DFT results

Formula & Functional & Remark & Forward barrier height from the neighboring reactant-side minimum to the saddle point [eV] & E$_{TS}$ − E(local minimum just after the TS) [eV] \\
\hline
the reaction BCl* → B* + Cl* on Ru(0001) & non-spin-polarized r²SCAN+rVV10//rev-vdW-DF2 in VASP & the same calculation in rev-vdW-DF2 missed its lab check; these minima needn't be the lowest & 0.542 & 0.763 \\
CH$_{3}$O* dissociation to HCHO* + H* at the (111) surface of molybdenum & non-spin-polarized r²SCAN+rVV10//rev-vdW-DF2 & the same calculation in rev-vdW-DF2 missed its lab check; these minima needn't be the lowest & 0.674 & 0.774 \\